Simulation summary

gas-phase dissociation Me2S2⁺ → CH3SS⁺ + CH3, parent molecule: dimethyl disulfide
functional: ωB97M-V//ωB97X-D3(BJ)
remark: not checked against measurements
dissociation energy at 0 K: 3.11 eV

the gas-phase dissociation ZnCpEt⁻ (rearranged) → ZnEt + Cp⁻
functional: ωB97M-V//ωB97X-D3(BJ)
remark: not checked against measurements; the ion is at best metastable
dissociation energy at 0 K: 1.06 eV

gas-phase dissociation PCl2(NEtMe)⁻ → PCl2 + NEtMe⁻
functional: ωB97M-V//ωB97X-D3(BJ)
remark: not checked against measurements
dissociation energy at 0 K: 3.30 eV

gas-phase dissociation SiF(OMe)⁺ → Si(OMe)⁺ + F
functional: ωB97M-V//ωB97X-D3(BJ)
remark: not checked against measurements
dissociation energy at 0 K: 3.05 eV